formula & space group & case & method & avg. m$_h$* at the G0W0 level [m₀] \\
\hline
Tl$_2$HfSe$_3$ & P2$_1$/m & start: r²SCAN, carriers: holes & G0W0 from r²SCAN, with spin-orbit coupling where it matters, averaged at 300 K, over all directions & 0.31 \\